DFT results

formula  space group  system  theory  remark  transverse orbital magnetoresistance Δρ/ρ (averaged over three axes, with field times mean free path at 100 T nm) [%]  transverse orbital magnetoresistance Δρ/ρ (averaged over three axes, with field times mean free path at 1000 T nm) [%]  longitudinal orbital magnetoresistance Δρ/ρ (averaged over three axes, with field times mean free path at 100 T nm) [%]  longitudinal orbital magnetoresistance Δρ/ρ (averaged over three axes, with field times mean free path at 1000 T nm) [%]
orthorhombic ScPdGa  Pnma  crystal structure from r2SCAN, cell edges b, a, c in order of increasing length  r²SCAN + SOC + Boltzmann transport with a constant mean free path  not checked against measurements  2.6  56  0.89  14
tetragonal Hf$_2$PdSb$_3$  P-4m2  cell and coordinates from the r²SCAN meta-GGA  HSE06 + Boltzmann transport with a constant mean free path  not checked against measurements  3.1  81  1.5  14
tetragonal La$_2$Rh$_2$In  P4/mbm  cell and coordinates from the r²SCAN meta-GGA  LAK + Boltzmann transport with a constant mean free path  not checked against measurements  2.9  76  1.1  19
tetragonal La$_2$Ni$_5$C$_3$  P4/mbm  cell and coordinates from the r²SCAN meta-GGA  r²SCAN + SOC + Boltzmann transport with a constant mean free path  not checked against measurements  3.9  110  1.3  15
rhombohedral InP$_3$  R-3m  cell and coordinates from the r²SCAN meta-GGA  r²SCAN + SOC + Boltzmann transport with a constant mean free path  not checked against measurements  2.4  83  0.82  12
hexagonal Zr$_5$Pb$_3$Si  P6$_3$/mcm  cell and coordinates from the r²SCAN meta-GGA  r²SCAN + Boltzmann transport with a constant mean free path  not checked against measurements  4.0  79  2.0  26
tetragonal Pt$_5$ZnP  P4/mmm  cell and coordinates from the r²SCAN meta-GGA  HSE06 + Boltzmann transport with a constant mean free path  not checked against measurements  1.4  29  0.42  13
tetragonal Ni$_8$Bi$_8$SI  P4  cell and coordinates from the r²SCAN meta-GGA  r²SCAN + SOC + Boltzmann transport with a constant mean free path  not checked against measurements  2.1  69  0.78  16
HfI3  P63/mcm  r2SCAN structure  HSE06 + Boltzmann transport with a constant mean free path  not checked against measurements; without dispersion, so weakly bound layers or chains may lie too far apart; this method found a gap on its coarse mesh, which may be false  0.74  41  0.21  14
tetragonal Nb$_4$CoSi  P4/mcc  cell and coordinates from the r²SCAN meta-GGA  LAK + Boltzmann transport with a constant mean free path  not checked against measurements  2.9  68  1.4  25
hexagonal HfRhSn  P-62m  cell and coordinates from the r²SCAN meta-GGA  r²SCAN + Boltzmann transport with a constant mean free path  not checked against measurements  1.4  65  0.91  36
Heusler MgNi$_2$In  -  cell and coordinates from the r²SCAN meta-GGA  LAK + Boltzmann transport with a constant mean free path  not checked against measurements  1.2  24  0.16  4.2